DFT results

With HSE06@PBE, we obtain for Cd3Na2S4 in P-43m a theoretical direct gap E_g,dir of 2.348 eV.
With LDA, we obtain for Al3In3Lu2 in Pmm2 (remark: doubtful: it includes the strain energy of another functional's geometry) a ΔE_f of -0.38 eV per atom.
Calculations on ZnMgO2 in P3m1 with rigid-ion Morse (force field) yield a total energy with respect to the Pmc21-ordered phase of 1.282 meV/atom.
With vdW-DF-cx, we obtain for hexagonal MoP (-3% (10-10) biaxial strain, out-of-plane dimension fixed) a lowest Γ-point phonon frequency excluding acoustic modes (imaginary reported as negative) of 450.2 cm⁻¹.